With DFT (LDA), we obtain for orthorhombic BaSrHfSnO6 (space group #47) (uniaxial strain ε = -1.6% along [010]) a hole mass (harmonic mean over directions) of 1.148 m_e.
With RPBE, we obtain for brookite (TiO2) (-0.5% (001) biaxial strain) a hole mass (harmonic mean over directions) of 1.482 m_e. As measured, unstrained TiO2 (anatase, I41/amd) has a hole mass of 0.8 m_e.
Calculations on tetragonal Ga2Te5 (space group #87) with rev-vdW-DF2 yield a hole mass (harmonic mean over directions) of 0.322 m_e.
Calculations on monoclinic In3AlO6 (space group #8) (at the lattice parameters of Ga3AlO6) with DFT-PBE yield a hole mass (harmonic mean over directions) of 1.532 m_e.
With DFT (r2SCAN), we obtain for a nanosheet of BiSbSeTe2 (remark: doubtful) a hole mass (harmonic mean over directions) of 0.278 m_e.
Calculations on Sc2InGaO6 (space group P-3m1) with WC yield a hole mass (harmonic mean over directions) of 0.678 m_e.
With DFT-PBEsol, we obtain for Ti5Pt5Ge3Si2 (space group R3m) a hole mass (harmonic mean over directions) of 0.698 m_e.
Calculations on pyrochlore In2Ge2O7 (+3.6% (001) biaxial strain) with GLLB-SC (remark: doubtful) yield a hole mass (harmonic mean over directions) of 1.205 m_e.
Calculations on orthorhombic PbGeSSe (space group #38) with DFT (LDA) (remark: doubtful) yield a hole mass (harmonic mean over directions) of 0.185 m_e.
With mBJ, we obtain for triclinic H2ZnSO5 (space group #2) (-2.4% (100) biaxial strain) (remark: doubtful: the differences between the cells may be largely numerical noise or rounding) a hole mass (harmonic mean over directions) of 2.250 m_e.
With r2SCAN+D3(BJ), we obtain for trigonal Al2SeS (space group #156) a hole mass (harmonic mean over directions) of 0.599 m_e.
With DFT (r2SCAN), we obtain for Cs2S3 (space group Cmc21) a hole mass (harmonic mean over directions) of 3.744 m_e.